Calculated properties

TaS$_{2}$H (R3m, rhombohedral), two-dimensional structure, layer number N = 1 / rev-vdW-DF2 / cleavage energy: 0.35 J/m²